Simulation summary

At the DFT-r2SCAN level, Cu3Au-type ScIr3 shows a highest mode slope of 2.2 cm-1/GPa, a highest mode Gruneisen parameter of 2.22, a least Gruneisen parameter of modes from 50 cm-1 of 2.22 and a bulk modulus of 264 GPa.